First-principles data

orthorhombic Au4PbSiP4 in Amm2 by PBE (remark: doubtful: the cell and its end members may not have kept one structure) → mixing energy relative to Au2PbP2 and Au2SiP2 in the Cmcm structure -15.05 meV atom⁻¹